Simulation summary

crystal  space group  theory  remark  excess enthalpy over a mechanical mixture of P-3m1 MgAl2C2 and P-3m1 CaAl2C2 [meV/atom]
Ca2MgAl6C6  P-31m  WC  doubtful: it includes the strain energy of another functional's geometry  11.13